First-principles data

gas-phase dissociative electron attachment e⁻ + Zr(SiMe3)(OMe)3 → Zr(OMe)3⁻ + SiMe3 / B2GP-PLYP-D3(BJ)//ωB97X-D3(BJ) (remark: not checked against measurements) / thermochemical threshold energy at 0 K: 2.31 eV